Computed values

Q: What does DFT-PBEsol give for gallium substituting for gold (Ga_{Au}) in rhombohedral Sr3Au2 (R-3, no. 148) (1-in-12 replacement)?
A: The substitution energy E_sub is 0.99 eV.

Q: What does vdW-DF3-opt2 give for tungsten substituting for calcium (W_{Ca}) in C14 Laves phase CaCd2 (1-in-12 replacement) (remark: doubtful: it includes the strain energy of another functional's geometry)?
A: The substitution energy E_sub is 5.06 eV.